DFT results

According to r2SCAN, Sn₂Pb₃GeP₆ (No. 157) has an electron effective mass of 0.33 m₀.

According to rev-vdW-DF2, a neutral Mo-on-W antisite defect (MoW) in MoWSe₂Te₂ (No. 187) (-0.75% biaxial strain in the (0001) plane of the ordered structure, 24-atom supercell, referenced to the pure elements) has an energy of formation of -0.6 eV.

At the PBE level, a neutral As-on-Ga antisite defect (AsGa) in GaInNAs (No. 160) (cell size N_atoms = 28) shows an electronic DOS in a window of about ±0.4 eV centered on the Fermi energy of 0.152 states/eV per atom.

At the r2SCAN level, TaCu₃Se₂S₂ (No. 35) shows a largest normal-mode wavenumber at the simulation cell's Brillouin-zone center of 410.6 1/cm and an enthalpy of mixing ΔH_mix from the P-43m end members Cu₃TaSe₄ and Cu₃TaS₄ of -3.246 meV/atom.